Simulation summary

When ordered Ga0.2Al0.8As (#119) is calculated with DFT (PBEsol) (remark: without LO-TO splitting), the highest optical phonon frequency at Γ is 386 cm-1.